Computed values

| Formula | Symmetry | Case | Method | Remark | Result |
|---|---|---|---|---|---|
| asymmetric Σ3 (11-1)/(-1-15) tilt boundary about [1-10] in face-centred cubic iridium | - | - | RPBE | not checked against measurements | work of separation 3.37 J m-2 |
| β-Ga2O3 | C2/m | Sc on Ga's site, octahedral Ga site, neutral, 1e20 defects/cm³ | HSE06 (partly with r2SCAN force constants) + T-matrix and Boltzmann transport | the same calculation in r2SCAN missed its lab check | average phonon-defect relaxation rate 1/τ at 1.5 THz, force-constant change only 0.25 ns⁻¹; average phonon-defect relaxation rate 1/τ at 2 THz, force-constant change only 0.97 ns⁻¹; average phonon-defect relaxation rate 1/τ at 3 THz, force-constant change only 4.8 ns⁻¹; average phonon-defect relaxation rate 1/τ at 4 THz, force-constant change only 19 ns⁻¹; average phonon-defect relaxation rate 1/τ at 6 THz, force-constant change only 11 ns⁻¹ |
| monoclinic HfO2 | P21/c | interstitial H next to interstitial N, in its lowest form at each charge | HSE06 | the pair may not be bound; the supercell may bias an open shell's anisotropy; not checked against measurements | lowest eigenvalue of the elastic dipole tensor in charge state +3, with the Fermi level at the VBM (positive for lattice expansion) 4.6 eV; P2 (principal elastic dipole components ordered P1 ≤ P2 ≤ P3, positive = expansive), q = +3, EF = E_VBM 13.6 eV; most positive principal value of the elastic dipole tensor for charge state +3, Fermi level pinned at the VBM (positive for an expansive defect) 16.7 eV |
| lutetium-doped wurtzite AlN (33.3% of cation sites) | - | (0001) film at +1% biaxial strain, one quasi-random Al32Lu16N48 cell, single domain | r²SCAN | not checked against measurements | elastic stiffness constant C11 274 GPa; elastic stiffness constant C12 129 GPa; elastic stiffness constant C13 122 GPa; elastic stiffness constant C33 213 GPa; elastic stiffness constant C44 96 GPa |
| gaseous SiH3⁻ | - | singlet, anion of: silyl radical | ωB97X-D3(BJ) | - | central atom–ligand distance d(Si–H) 1.540 angstrom; ∠H–Si–H 95 ° |
| low-density a-InGaZnO4 (ρ = 5.53 g/cm³) | - | H atom (neighbours Ga at 1.58 Å (which has 3 O); nearest O at 2.50 and 2.59 Å) at an O vacancy holding one H (charge -1; as H on metal; the missing O was bonded to 1 In, 2 Ga and 1 Zn; nearest metals Ga at 1.8 Å, In at 2.5 Å, Ga at 2.5 Å, Zn at 2.7 Å and Zn at 2.9 Å) | r²SCAN | such values missed their lab check, which had only other elements; a learned potential made the glass; it may ionize in a larger cell; metals trap two of the electrons, and in HSE06 such forms are almost never as stable as charge +1; includes a lasting rearrangement of the glass | ²H quadrupole coupling C_Q (eQV_zz/h) 0.070 MHz; electric field gradient asymmetry parameter 0.18 |
| Mo5Si3 | I4/mcm | randomly placed Mo atoms on Si sites, 6.2 per 100 lattice sites, or 17% of the Si sites | PBEsol | - | d_min(Si–Si) 2.39 angstrom; d_min(Si–Mo) 2.42 angstrom; d_min(Mo–Mo) 2.36 angstrom |
| YRu4Sn6 | I-42m | r2SCAN structure | r2SCAN + spin-orbit coupling | - | ρ₀λ product along a (constant mean free path approximation) 44.0 ×10⁻¹⁶ Ω m²; ρλ along the c axis at constant λ 33.9 ×10⁻¹⁶ Ω m²; ρ0λ from the directionally averaged conductivity in the constant-mean-free-path approximation 40.0 ×10⁻¹⁶ Ω m² |
| aqueous reaction with reactants H2O and GeH2F(GeH3) and products H2 and GeHF(OH)(GeH3) | - | undissociated molecules at 1 mol/L in pure water, no explicit solvent | PBE0-D3(BJ)/SMD//B3LYP-D4 | checked against only a few measurements | ΔG at 25 °C -12.8 kJ mol⁻¹ |
| molybdenum disilicide | I4/mmm, #139 | off-center substitutional B at the Mo site | PBEsol + defect scattering theory | not checked against measurements; only the initial slope, as a whole at.% may add far less | orientationally averaged specific residual resistivity (dilute limit) 136 μΩ cm per at.% |
| gas-phase dissociative ionization e⁻ + SnMe3(NHMe) → SnMe3⁺ + NHMe + 2 e⁻ | - | - | ωB97M-V//ωB97X-D3(BJ) | not checked against measurements | minimum energy thermochemically required for the reaction at 0 K 9.27 eV |
| Ti(N(CH3)2) adsorbed on Si/Ti-terminated C54-TiSi2(131) (axes a < b < c) | - | - | rev-vdW-DF2 | this method missed its lab check | E_form using solid Ti and CH4, NH3 and H2 gases as references 0.30 eV |
| Hf0.5Zr0.5O2 in the polar orthorhombic Pca2_1 structure with V replacing 12.5% of the cations and 3.12% of the cation sites left empty for charge compensation | - | stress-free, one quasi-random Zr14Hf13V4O64 cell | HSE06 | not checked against measurements; the polar phase is strongly distorted; uncertain, as one strain is very soft | B_VRH 122 GPa; shear modulus (Voigt–Reuss–Hill average) 55 GPa |
| gas-phase reaction SiH2(NHtBu)2 + H2O → SiH(NHtBu)2(OH) + H2 | - | - | CCSD(T)//PBE0-D3(BJ) | not checked against measurements; the barrier from the reactants' complex may be much higher | enthalpy of activation, ΔH‡, at T = 298 K for a single step, with separated reactants as the zero of enthalpy 126.4 kJ mol⁻¹ |
| a-HfO2 on a-Al2O3 | - | Hf atom (bonded to 6 O at 2.02 to 2.54 Å; 2.1 Å from the defect's centre; 4.7 Å into the amorphous HfO2 from the interface) at an O vacancy (charge +1; spin moment 1 μB; 3.1 Å into the amorphous HfO2 from the interface) in a stack | PBEsol ΔSCF on HSE06 geometries | atoms' shifts narrowly missed their lab check; one small model of the interface; includes a move of the unpaired electrons, which photoemission may not show; the frozen core made Hf's shifts 21% too large in test molecules | final-state term in ΔEB(Hf 4f), taking the interior mean of the defect-free amorphous HfO2 as zero -0.27 eV |
| the gas-phase dissociation NbCl5(AsH3)⁻ → NbCl5⁻ + AsH3 | - | - | ωB97M-V//ωB97X-D3(BJ) | not checked against measurements; far from the other functionals | fragmentation energy at 0 K 0.26 eV |
| bare Cu(111) | - | reaction C5HF6O2* + H2O → Hhfac + OH* at a full inhibitor layer of hexafluoroacetylacetone (enol) (bound by Hhfac → C5HO2F6* + ½ H2; 2.7 per nm²), 1.48 nm² cell, gas at 10 Pa | transition-state theory on optB88-vdW//r2SCAN+rVV10 | r2SCAN+rVV10 missed its lab check on layers' densities and losses; includes a rearrangement of the surface | log10 of net reaction events per site per second at 150 °C, disregarding competing reactions -6.9; log10 of net reaction events per site per second at 250 °C, disregarding competing reactions -5.6; log10 of net reaction events per site per second at 350 °C, disregarding competing reactions -4.7; log10 of net reaction events per site per second at 450 °C, disregarding competing reactions -4.1 |
| splitting of Ir(CO)3* into Ir(CO)2* + CO* on the mixed aluminum/iridium-terminated IrAl(110) surface | - | - | harmonic transition-state theory on optB88-vdW//rev-vdW-DF2 | the same calculation in rev-vdW-DF2 missed its lab check on barriers | lg(k_fwd/s⁻¹) at 200 °C 11.5; lg(k_fwd/s⁻¹) at 300 °C 11.7; lg(k_fwd/s⁻¹) at 400 °C 11.9; log10 of the backward rate constant in site⁻¹ s⁻¹ at 300 °C and unit coverages 6.1 |
| hafnium nitride | Fm-3m, #225 | Pt diffusing by the vacancy mechanism, on Hf's site, paired with a vacancy of Hf | RPBE on r2SCAN geometries | not checked against measurements; activation energies built on it missed their lab check | barrier to long-range 3D migration 3.32 eV; E_saddle,max (solute hops) − E_min (solute–vacancy pair) 3.32 eV |
| GaN:In (33.3 cat%), layered hexagonal structure with the layers fixed flat | - | stress-free, one quasi-random Ga32In16N48 cell | r2SCAN+rVV10 | - | effective coordination of Ga atoms 3.5; average length of bonds to Ga 1.953 angstrom; effective coordination of In atoms 4.2; average length of bonds to In 2.160 angstrom; effective coordination of N atoms 3.5; average length of bonds to N 2.002 angstrom |
| bare W(110) versus amorphous Si3N4 with 4.3 NH2 and 4.3 NH per nm² | - | initial uptake of SiH2I2 after the inhibitor aniline (100 Pa; a full layer wherever it stays), precursor at 10 Pa | transition-state theory on optB88-vdW//r2SCAN+rVV10 (no better than guessing on published processes) | r2SCAN+rVV10 missed its lab check on sticking probabilities; first steps on ideal surfaces, not a film's selectivity; one patch of a glass that a learned potential made; the slab has a lower form; this approach missed its lab check on selectivity; uptake on W(110) may be too high | log10 of the ratio of the uptake rate on W(110) to that on Si3N4 at 250 °C 1.0; log10 of the ratio of the uptake rate on W(110) to that on Si3N4 at 400 °C 2.1; log10 of the ratio of the uptake rate on W(110) to that on Si3N4 at 550 °C 2.7 |
| gaseous tantalum pentafluoride (TaF5) | - | F atom (bonded to Ta; F-Ta 1.84 Å; one of 3 alike), isolated molecule | r2SCAN ΔSCF on r2SCAN+rVV10 geometries | its lab check passed, but lacked some of these elements | F 1s core-electron binding energy (CEBE) relative to vacuum after calibration to a single measured line 693.46 eV; F 1s core-electron binding energy shift (ΔCEBE) relative to F bound to H in an isolated HF molecule -0.85 eV; initial-state contribution to the F 1s core-level shift relative to F bonded to H in gas-phase HF 1.32 eV; final-state effect on the F 1s core-electron binding energy shift from F bonded to H in gaseous HF -2.17 eV |
| GaN | P63mc | interstitial Li at the threading mixed (a+c) dislocation, Burgers vector 1/3⟨11-23⟩, line along [0001], glide plane (1-100), lowest core structure found, one defect per 10.4 Å of line | r²SCAN | this method missed its lab check in Si; may not be converged with the cell's size; the clean core glided as it trapped holes | dislocation binding energy for a Fermi level 0.5 eV above the valence band maximum, positive if attractive 1.60 eV; dislocation binding energy for a Fermi level 1.99 eV above the valence band maximum, positive if attractive 2.52 eV |
| clean Ru(0001) | - | HfCl4 adsorbed on a full inhibitor layer of hexafluoroacetylacetone (enol) (bound by Hhfac → C5HO2F6* + ½ H2; 2.5 per nm²), 1.57 nm² cell, gas at 10 Pa | transition-state theory on rev-vdW-DF2//r2SCAN+rVV10 | not checked against measurements; with estimated vibrations | base-10 logarithm of the equilibrium fractional coverage of the intact adsorbate at 250 °C, without reactions -10.5 |
| gadolinium-doped wurtzite Al0.67Sc0.33N (4.17% of cation sites) | - | stress-free, one quasi-random Al30Sc16Gd2N48 cell | PBEsol | not checked against measurements | a-axis lattice constant 3.303 angstrom; unit-cell dimension along the c axis 4.984 angstrom |
| an interstitial O2 molecule in amorphous In-Ga-Zn oxide (In:Ga:Zn = 1:2:1) | - | at a site beside a void where it rests at charge 0 as a triplet O2 molecule, with O bonded to In at 2.59 Å, and O bonded to In at 2.45 Å | HSE06 (relaxed in HSE06) | a learned potential made the glass; not checked against measurements, and a related check on crystals missed; one site in one model | (0/-2) charge transition level below the CBM 0.96 eV |
| reaction cyclo[CH2CH2CH2CH2CH]* → cyclo[CH2CH2CH2CHCH]* + H* on Si-terminated TiSi(210) (axes b < c < a) | - | - | optB88-vdW//rev-vdW-DF2 | not checked against measurements | surface reaction energy ΔE, each adsorbate in its own cell 0.15 eV |
| the reaction C2H2* → CHC* + H* on Ni/Si-terminated NiSi(111) | - | - | rev-vdW-DF2 | - | C-H bond length in the transition state (breaking bond) 1.88 angstrom; ν_imag of the transition state (magnitude, slab frozen) 682 cm-1; transition-state net Bader charge of the adsorbate -2.08 e; zero-point energy correction to the forward activation energy -0.21 eV |
| zinc-blende AlP | F-43m | Si on Al's site, charge +1 | HSE06 | - | direction-independent on-site spring constant k of silicon 14.7 eV/Å² |
| zinc-blende indium phosphide | F-43m, #216 | In-site As, charge +2, no free-carrier scattering, 1e20 defects/cm³ | PBEsol (partly with r2SCAN force constants) + T-matrix and Boltzmann transport | the same calculation in r2SCAN missed its lab check on dopants that give free carriers | average phonon-defect scattering rate at 0.5 THz due to the mass difference only 0.0072 ns⁻¹; average phonon-defect scattering rate at 1 THz due to the mass difference only 0.16 ns⁻¹; average phonon-defect scattering rate at 1.5 THz due to the mass difference only 1.7 ns⁻¹; average phonon-defect scattering rate at 2 THz due to the mass difference only 13 ns⁻¹; average phonon-defect scattering rate at 3 THz due to the mass difference only 11 ns⁻¹ |
| OH-terminated amorphous Al2O3 (7.2 OH nm⁻²) | - | reaction O-H* + Hf(MeCp)2Me(OMe) → O-Hf(MeCp)2(OMe)* + CH4 (Hf(MeCp)2Me(OMe) = methoxo(methyl)bis(methylcyclopentadienyl)hafnium), 2.22 nm² cell | HSE06-D3(BJ)//r2SCAN+rVV10 | not checked against measurements; one patch of a glass that a learned potential made; the slab has a lower form | ΔE, separated reactants → adsorbed products -2.78 eV; energy of the separated products relative to the separated reactants -2.49 eV; E_des of the gaseous product 0.28 eV |
| polar orthorhombic (Pca21) HfO2 with uncompensated vacancies on 1.56% of the O sites | - | clamped to the polar phase's (001) plane at +2% biaxial strain, in its own lowest orientation, Hf32O63 cell | HSE06 on r2SCAN+rVV10 geometries | not checked against measurements | energy relative to the polar o-phase (Pca2_1) film -9.0 meV per formula unit |